Simulation summary

the gas-phase dissociative electron attachment e⁻ + SnH3(NCO) → SnH2(NCO)⁻ + H was studied in r2SCAN-D4//ωB97X-D3(BJ) (remark: not checked against measurements), where its thermodynamic energy threshold E_thr at 0 K equals 0.43 eV.

Within ωB97M-V//r2SCAN+rVV10, aniline adsorbed on bare rutile TiO2(110) (coverage 0.87 × 10¹⁴ cm⁻², molecular state) (remark: depends on the slab's thickness) is found to have an E_ads (negative for stable adsorption) of -1.88 eV.

Within r2SCAN, a substitutional Al impurity at the C site (AlC) in 3C-silicon carbide (F-43m) is found to have a shortest Al–C separation, defect charge +5 of 1.98 Å, a displacement of Al from the lattice site in charge state +5 of 1.59 Å, a shortest Al–C separation, defect charge +4 of 2.02 Å, a displacement of Al from the lattice site in charge state +4 of 1.50 Å, a shortest Al–C separation, defect charge +3 of 2.06 Å and a displacement of Al from the lattice site in charge state +3 of 1.41 Å.

B on Ga's site next to F on N's site in wurtzite GaN (P63mc) (charge +2, Cs symmetry, local vibrational mode: the 4th highest of 9) was studied in r2SCAN (remark: may lie within the host's longitudinal optical band), where its harmonic vibrational frequency shift on substituting ¹⁰B for the defect's ¹¹B equals 22.2 cm⁻¹.